Computed values

When cyclo-CCCH(O)CHCHCH adsorbed on Mo(110) is calculated with rev-vdW-DF2, the net Bader charge of the adsorbate is -2.03 e, the work function shift on adsorption at 1 adsorbate per 1.12 nm² is -0.62 eV and the maximum harmonic vibrational wavenumber of the adsorbate is 3070 1/cm. We ran r²SCAN on substitutional Mg on the Si site (MgSi) in alpha-quartz silica (net spin 1 μB at charge +1 and 0 μB at charge 0) (remark: it has rearranged away from the named sites; the same atoms are lower as another defect; the spin is unsure; from an extrapolated curve; such barriers missed their lab check, and real ones can be far lower) and found that its classical barrier for hole capture at charge state 0 (configuration-coordinate diagram) is 0.03 eV and its Marcus barrier for valence-band hole capture by the 0 charge state is 0.03 eV. When NH2 adsorbed on Si(100)-(2×1), with one H on each dimer atom (coverage 0.85 per nm², intact) is calculated with r2SCAN+rVV10 (remark: at best metastable, as a reacted form is lower in r2SCAN+rVV10; a bond of the surface opens), the shortest bond from adsorbate N to surface Si is 1.73 Å and the largest change in N-H bond length on adsorption is -0.016 Å. We ran r²SCAN on the chlorine-on-oxygen substitutional defect in InGaZnO4 (amorphous, 3 K/ps cooling) (at an O site originally bonded to Zn at 1.99 Å, In at 2.03 Å, In at 2.05 Å) (remark: a learned potential made the glass; not checked against measurements; one site in one model) and found that its reaction energy ΔE for V_O (charge 0) + ½Cl2 → filled site (charge +1) with EF at the conduction band minimum (negative if favourable) is -1.95 eV and its reaction energy ΔE for V_O (charge +2) + ½Cl2 → filled site (charge +1) with EF at the conduction band minimum (negative if favourable) is -2.37 eV.